Calculated properties

Within PBE0-D3(BJ)/SMD//B3LYP-D4 with 12 explicit outer waters, H⁺ release from H2CO3 forming HCO3⁻ in aqueous medium (ligand, in any protonation state: carbonate) (remark: the method's mean absolute error on like measurements is 1.6 log units) is found to have a pKa (25 °C) of 3.0.